Calculated properties

Li$_7$Ni [Fm$\bar{3}$m] was studied in SevenNet-l3i5 (machine-learned potential), where its elastic stiffness constant C$_{11}$ equals 23.75 GPa, its elastic stiffness constant C$_{12}$ equals 24.94 GPa and its elastic stiffness constant C$_{44}$ equals 18.89 GPa.
Within GGA-PBEsol, MgAg2GeO4 [I-4] (remark: doubtful: the cell is unstable against strain in DFT) is found to have an elastic stiffness constant C$_{11}$ of 94.70 GPa, an elastic stiffness constant C$_{12}$ of 138.0 GPa, an elastic stiffness constant C$_{13}$ of 92.83 GPa, an elastic stiffness constant C$_{33}$ of 111.7 GPa and an elastic stiffness constant C$_{44}$ of -21.76 GPa.